First-principles data

formula & symmetry & system & functional & remark & formation energy [eV/atom] & experiment \\
\hline
SnPbGe$_{2}$Si$_{20}$ & P1 & - & DFT-PBE & doubtful: it includes the strain energy of another functional's geometry & 0.09 & - \\
ZrTi2 & P6/mmm & - & DFT-PBE & doubtful: it includes the strain energy of another functional's geometry & 0.04 & - \\
ordered Mg$_{0.5}$Zn$_{0.5}$O & Pmc2$_{1}$ & - & r²SCAN+D3(BJ) & doubtful: it includes the strain energy of another functional's geometry & -2.26 & - \\
SnGeS$_{2}$Te$_{2}$ & - & 2D slab & PET-MAD-S 1.6 (machine-learned potential) & - & -0.14 & - \\
Sb$_{8}$Se$_{6}$TeS$_{5}$ & - & 2D slab & DFT-PBE & doubtful: it includes the strain energy of another functional's geometry & -0.16 & - \\
ZnCd2Hg3S3Te3 & Cm & - & r²SCAN+D4 & doubtful: it includes the strain energy of another functional's geometry & -0.39 & - \\
AlGa3O6 & Cm & - & DFT-PBEsol & - & -2.26 & - \\
In$_{4}$AlGaSe$_{6}$ & - & 2D slab & DFT-PBE & doubtful: it includes the strain energy of another functional's geometry & -0.56 & - \\
Ba$_{5}$SrPbSnO$_{2}$ & P4/mmm & - & SevenNet-0+D3(BJ) (machine-learned potential) & - & -1.53 & - \\
BaSrHfTiO$_{6}$ & Pmmm & - & SCAN & doubtful: it includes the strain energy of another functional's geometry & -3.61 & - \\
Sr$_{2}$HfZrN$_{4}$ & C2/m & - & PET-OMAD-S (machine-learned potential) & - & -1.52 & - \\
MnVAlB$_{2}$ & C2/m & - & DFT (LDA) & doubtful: it includes the strain energy of another functional's geometry & -0.59 & - \\
PtNiGeSi & Pmc2$_{1}$ & - & DFT (LDA) & doubtful: it includes the strain energy of another functional's geometry & -0.50 & - \\
clinopyroxene magnesium metagermanate & - & - & DFT (LDA) & doubtful: it includes the strain energy of another functional's geometry & -2.47 & MgGeO3 (phase not stated): formation enthalpy = -1208.3 kJ/mol (298 K) \\
In$_{2}$NSb & R3m & - & DFT-PBEsol & - & 0.28 & - \\
ordered Ga$_{0.2}$Al$_{0.8}$Sb & Imm2 & - & PBE+D3 & doubtful: it includes the strain energy of another functional's geometry & -0.15 & - \\
γ-TaNO & - & - & DFT-PBEsol & - & -2.00 & - \\
PdCd$_{2}$Al & Pm & - & DFT-PBEsol & - & -0.28 & - \\
ordered In$_{0.2}$Ga$_{0.8}$As & I$\bar{4}$ & - & DFT-PBE & doubtful: it includes the strain energy of another functional's geometry & -0.31 & - \\
GeCSi$_{4}$ & P$\bar{1}$ & - & DFT-PBE & doubtful: it includes the strain energy of another functional's geometry & 0.13 & - \\
SnSi$_{5}$C$_{6}$ & P3m1 & - & PBE+D3(BJ) & doubtful: it includes the strain energy of another functional's geometry & 0.01 & - \\
SnTiSiO6 & P1 & - & LAK & doubtful: it includes the strain energy of another functional's geometry & -2.63 & - \\
ordered TaAs$_{0.5}$P$_{0.5}$ & Imm2 & - & SevenNet-l3i5 (machine-learned potential) & - & -0.73 & - \\
ScInGa$_{2}$O$_{6}$ & R3 & - & DFT-PBEsol & - & -2.25 & - \\